Simulation summary

At the harmonic transition-state theory on optB88-vdW//rev-vdW-DF2 level, the surface reaction SiH3N(C(CH3)(NCH3))(CH3)(ads) → SiH2N(C(CH3)(NCH3))(CH3)(ads) + H(ads) on Co(0001) (remark: the same calculation in rev-vdW-DF2 missed its lab check on barriers; it probably has a faster way to split; only an estimate, as no saddle converged; a reactant or product has no intact minimum) shows a log10 of the backward rate constant in site⁻¹ s⁻¹ at 300 °C and unit coverages of -5.9.